Task: estimate the DFT-PBE result for Fe3Cu (Pm-3m).
Answer: net spin moment 1.50 μB/atom

Q: What does MACE-MPA-0 (machine-learned potential) give for ZnCd3SSeTe2 (Pmm2)?
A: The incompressibility is 43 GPa.

Task: estimate the DFT-PBEsol result for the Pt3NiSi4(010) surface (P2_1/m, no. 11) (t_film = 5.3 Å).
Answer: surface energy γ 1.77 J m⁻²

Q: What does DFT-PBE give for the Heusler MnCo2Si(110) surface (Fm-3m, no. 225) (t_film = 3.9 Å)?
A: The net spin moment is 1.14 μB/atom.

Task: estimate the DFT-PBEsol result for the neutral cadmium vacancy (VCd) in ScCd3 (P6_3/mmc, no. 194) (24-atom supercell).
Answer: DOS near EF (about ±0.4 eV) 0.636 states/eV per atom

Task: estimate the DFT-PBE result for the Ru2Sb2TeS(100) surface (P2_1, no. 4) (t_film = 11.9 Å).
Answer: mean nearest-neighbor separation 2.482 Å, slab thickness between the outermost nuclei 10.24 Å and shortest nearest-neighbor distance 2.258 Å

Q: What does DFT-r2SCAN give for Cu2BrCl (P-4m2, no. 115)?
A: The polycrystalline shear modulus in the Voigt-Reuss-Hill approximation is 10.60 GPa, the modulus of elasticity (Hill average) is 29.80 GPa, the energy relative to the composition-weighted average of CuCl and CuBr in their F-43m forms is 3.475 meV atom⁻¹, the Poisson's ratio (Hill) is 0.406, the longitudinal wave speed cL in a polycrystal is 3.730 km s⁻¹ and the shear sound speed (polycrystalline) is 1.482 km s⁻¹.

Q: What does PBE+D3(BJ) give for the (100) surface of Al3P2As (Imm2) (5.9 Å film)?
A: The calculated Eg is 0.31 eV.